[r2SCAN+rVV10] α-quartz SiO2(10-10) with 7.6 vicinal silanols per nm², band of the O-H stretch of weakly hydrogen-bonded OH bonded to Si (one mode per cell) at the reacting site before the step O-H* + SiMe3(NMe2) → O-SiMe3* + HNMe2, 1.3 nm² cell (remark: not checked against measurements): infrared intensity (per cell, field normal to the surface) = 8.9 km/mol